rev-vdW-DF2 predicts that the reaction Ni(EtCp)2* → Ni(EtCp)* + (EtCp)* on Al/Ni-terminated NiAl(110) precovered with 12.2 Al per nm² (1.64 nm² cell) (remark: DFT didn't follow the whole path) has a dTS(Ni-C), breaking bond of 2.09 angstrom, a magnitude of the imaginary frequency at the transition state in the rigid-slab approximation of 80 cm⁻¹, a net adsorbate charge at the transition state from Bader analysis of -1.02 e and a zero-point energy contribution to the forward activation barrier of -0.07 eV.